Simulation summary

NiPtIr2Ge4 (Pm) by optB88-vdW -> density of states within about 0.2 eV of the Fermi level 0.225 states/eV per atom
Sn4InCuAu2 (P2/m), +0.75% uniaxial strain along [100] by optB86b-vdW -> density of states within about 0.2 eV of the Fermi level 0.429 states/eV per atom